According to r²SCAN, Hf3SnO2 [C2/m] has a ⟨dNN⟩ (Sn site, 3-fold coordination) of 2.595 Å.

At the HSE06+D3 level, SnH7N3O3 [P21/c, monoclinic] shows a ⟨dNN⟩ (Sn site, 3-fold coordination) of 1.684 Å.